Simulation summary

| compound | functional | Sc-Br internuclear distance to the outgoing ligand in the undissociated reactant [Å] | total Wiberg-Mayer bond order to the dissociating ligand | relaxed bond force constant k$_{relaxed}$ for the bond that dissociates [N/m] | net Bader charge on the leaving group in the reactant [e] | vertical bond dissociation energy, electronic energy only [kJ mol⁻¹] |
|---|---|---|---|---|---|---|
| gas-phase reaction ScCp2Br → ScCp2 + Br | PBE0-D3(BJ) | 2.529 | 0.78 | 128 | -0.72 | 462 |